Computed values

Al-site Mn in ordered In₀.₁₂₅Al₀.₈₇₅N (No. 8) (alloy with ordered site occupancy, 4b crystallographic site with 4 adjacent nitrogen atoms, 1.90 Å away on average) was studied in DFT (r2SCAN), where its local magnetic moment on the Mn atom in charge state 0, within its PAW sphere equals 3.62 Bohr magnetons and its local magnetic moment on the Mn atom in charge state -1, within its PAW sphere equals 4.29 Bohr magnetons.
Mn on W's site in 2H-WS2 (P63/mmc) was studied in r²SCAN+rVV10, where its local magnetic moment on the Mn atom in charge state -2, within its PAW sphere equals 2.89 Bohr magnetons.
Interstitial Mn in wurtzite GaN (P63mc) was studied in DFT (r2SCAN) (remark: a lower state may be missing), where its local magnetic moment on the Mn atom in charge state +1, within its PAW sphere equals 3.42 Bohr magnetons and its local magnetic moment on the Mn atom in charge state 0, within its PAW sphere equals 2.71 Bohr magnetons.